Calculated properties

According to GGA-PBEsol, Ge5SnS5Se (P3m1) has an a-axis lattice constant of 3.821 Å, a unit-cell parameter c of 19.25 Å, a calculated density of 4.919 g/cm^3, a mean NN distance of 2.620 Å, a shortest bond length from S to its first coordination sphere of 2.580 Å and a longest S–X distance (X = first-shell neighbor) of 2.809 Å.

At the DFT-LDA level, tetragonal SrAuSeF (No. 129) shows a C33 of 78.12 GPa, a C44 of 30.38 GPa, a ν_VRH of 0.341, a longitudinal sound speed in the polycrystalline material of 3.612 km/s, an aggregate shear-wave velocity VS of 1.774 km/s and an elastic Debye temperature θD of 224.2 K.

According to GGA-PBEsol, cubic TiIn₇ (No. 225) (remark: doubtful) has a G_Hill of 6.68 GPa, a polycrystalline Young's modulus (Hill) of 19.30 GPa, a C44 of 4.41 GPa, a ν_VRH of 0.444, a longitudinal sound speed in the polycrystalline material of 2.958 km/s and an aggregate shear-wave velocity VS of 0.936 km/s.

At the r²SCAN level, tetragonal TiFeNi₂ (No. 139) (remark: doubtful) shows a volume per atom of 11.9 Å³ per atom.

At the PET-OMat-S (machine-learned potential) level, tetragonal TaRhCo₂ (No. 123) (ε_biax = -3% in the (100) plane, all other strains zero) shows an elastic strain energy of 41.75 meV atom⁻¹ and an average of the two in-plane principal stresses (tension taken as positive) of -17.93 GPa.

At the HSE06+D3 level, trigonal SnPt₂SSe₅ (No. 156) (remark: doubtful) shows a computed bandgap of 0.59 eV.

According to GGA-PBEsol, tetragonal RuAl₂ (No. 139) (ε_[110] = +2%, uniaxial) has a volume per atom of 13.8 Å³ per atom.

According to optPBE-vdW, AgAu2Sn4 (R-3m) (remark: doubtful: it includes the strain energy of another functional's geometry) has a ΔEf of -0.07 eV/atom.

According to GGA-PBEsol, rhombohedral RbEuSe₂ (No. 166) has a total magnetic moment per atom of 1.50 μB per atom.

At the HSE06+D3 level, triclinic C₁₀H₆Br₂N₂O₄ (No. 2) shows a volume per atom of 12.7 Å³ per atom.

At the HSE level, hexagonal SrZnSi (No. 187) shows a volume per atom of 24.3 Å³ per atom.

According to BEEF-vdW, Pt5Cu7 (Cmmm) has a density of states within about 0.4 eV of the Fermi energy of 0.610 states/eV per atom.

According to WC, tetragonal NiAl₇ (No. 139) (remark: doubtful) has a density of states within about 0.2 eV of the Fermi energy of 0.321 states/eV per atom.

According to mBEEF, CuMnZrS4 (Imma) (remark: doubtful: it includes the strain energy of another functional's geometry) has a ΔEf of -1.08 eV/atom.

At the r²SCAN level, Cs2PbO2 (P-1) shows a reciprocal of the direction-averaged inverse hole effective mass of 2.248 mₑ.

According to HSE06@PBE, a nanosheet of antimony trisulfide (-0.8% uniaxial strain along the shortest lattice vector) has a valence band maximum below the vacuum level of 5.85 eV.